DFT results

crystal, symmetry, case, functional, remark, E_vac − E_F [eV]
Ca2Zn3In, Cm, "(010) surface, 9.1 Å film", DFT-HSE06, -, 3.59
BaIn4Bi2, #136, "(100) surface, 9.1 Å film", v2-sregTM, -, 3.90
Ni5SiSe2, -, 2D form, HSE12, -, 5.04
2H-VS2, P63/mmc, "sheet, 3 layers", r²SCAN+rVV10, -, 5.95
MoPtPd, -, "(110) thin film, about 11 Å thick (on the ordered crystal's own axes)", HSEsol, -, 5.29
CaNi2Ga2, -, "(100) thin film, about 8 Å thick, with Eu for the outermost Ca", HISS, "doubtful: the cells may be in different spin or electronic states, so their differences needn't come from the stated change", 3.75
Ti4Ir3, -, "(10-10) film, about 13 Å thick, with Nb for the outermost Ti", DFT-HSE06, -, 3.78
Ti3AlO, #63, "(110) surface, 5.8 Å film", DFT-HSE06, -, 3.55
TiV2Ir, #216, "(110) surface, 6.4 Å film", DFT-PBEsol, -, 4.58
Zr4GeC2S, P-6m2, "(11-20) surface, 8.4 Å film", DFT-HSE06, -, 3.15
TaMnFeSn, #216, "(110) surface, 12.9 Å film", DFT-PBEsol, doubtful, 4.63
Ti2V2C3, #12, "(001) surface, 4.9 Å film", HSE12s, "doubtful: a missing or small moment may come from starting with too little spin, or none", 3.69